First-principles data

At the r2SCAN meta-GGA level, HfZr2Mg3 (space group I4/mmm, tetragonal) ((110)-plane biaxial strain: -3%) shows a cell volume per atom of 21.2 Å^3/atom. At the r2SCAN+D3(BJ) level, W2Re2S5Te3 (space group P3m1, trigonal) shows a cell volume per atom of 20.0 Å^3/atom.